crystal, system, theory, remark, result
non-crystalline InGaZnO4 formed by cooling at 270 kelvin per picosecond, "Ga atom (neighbours O at 1.81, 1.85 and 1.92 Å; nearest metal Ga at 3.10 Å; 1.89 Å from the defect) with the most spin in its sphere at an O vacancy (charge +1; the missing O was bonded to 1 In, 1 Ga and 2 Zn; nearest metals Ga at 1.9 Å, In at 2.2 Å, Zn at 2.4 Å, Zn at 2.6 Å and Ga at 3.4 Å)", LAK on r2SCAN geometries, a learned potential made the glass; this form is never the stable one in HSE06, net s spin on the atom (in its PAW sphere) 0.109 electrons; net p spin on the atom (in its PAW sphere) 0.102 electrons; net d spin on the atom (in its PAW sphere) 0.004 electrons
amorphous Ga-Zn oxide (Ga:Zn = 1:2), "O atom (neighbours Ga at 1.85 Å (which has 4 O), Zn at 1.95 Å (4 O), Zn at 1.97 Å (4 O); 4.94 Å from the defect) at an O vacancy holding one H (charge 0; as H on metal; the missing O was bonded to 4 Zn; nearest metals Zn at 1.7 Å, Zn at 2.0 Å, Zn at 2.3 Å, Zn at 2.7 Å and Zn at 3.2 Å)", HSE06 on r2SCAN geometries, a learned potential made the glass; it may ionize in a larger cell; this form is never the stable one in HSE06, net s spin on the atom (in its PAW sphere) 0.008 electrons; net p spin on the atom (in its PAW sphere) 0.042 electrons
amorphous GaZnO_x (Ga/Zn = 1/5), "Zn atom (neighbours O at 1.94, 1.95, 1.98 and 2.00 Å; nearest metal Zn at 2.70 Å; 4.2 Å from the defect) at an O vacancy (charge +1; the missing O was bonded to 2 Ga and 1 Zn; nearest metals Ga at 1.4 Å, Ga at 1.7 Å, Zn at 2.6 Å, Zn at 3.1 Å and Zn at 3.2 Å)", r2SCAN, a learned potential made the glass; the structure isn't a minimum in HSE06; this form is never the stable one in HSE06, net s spin on the atom (in its PAW sphere) 0.002 electrons; net p spin on the atom (in its PAW sphere) 0.005 electrons; net d spin on the atom (in its PAW sphere) 0.006 electrons
Ga2O3 with an amorphous structure, "Ga atom (neighbours O at 1.85, 1.85 and 1.87 Å; H at 1.59 Å; nearest metal Ga at 2.98 Å; 1.59 Å from the defect) at an O vacancy holding two H (charge +1; as one H on metal and a hydroxyl; the missing O was bonded to 3 Ga; nearest metals Ga at 1.9 Å, Ga at 1.9 Å, Ga at 2.5 Å, Ga at 3.3 Å and Ga at 3.5 Å)", LAK on r2SCAN geometries, a learned potential made the glass; this form is never the stable one in HSE06, net s spin on the atom (in its PAW sphere) 0.006 electrons; net p spin on the atom (in its PAW sphere) 0.006 electrons; net d spin on the atom (in its PAW sphere) 0.000 electrons
a-InGaZnO (In:Ga:Zn = 1:3:2), "In atom (neighbours O at 2.12, 2.16, 2.22, 2.24 and 2.35 Å; nearest metal Zn at 3.05 Å; 1.95 Å from the defect) with the most spin in its sphere at an O vacancy (charge +1; the missing O was bonded to 1 In and 2 Zn; nearest metals In at 2.0 Å, Zn at 2.0 Å, Zn at 2.5 Å, In at 3.4 Å and In at 3.4 Å)", LAK on r2SCAN geometries, a learned potential made the glass; this form is never the stable one in HSE06, net s spin on the atom (in its PAW sphere) 0.109 electrons; net p spin on the atom (in its PAW sphere) 0.079 electrons; net d spin on the atom (in its PAW sphere) 0.007 electrons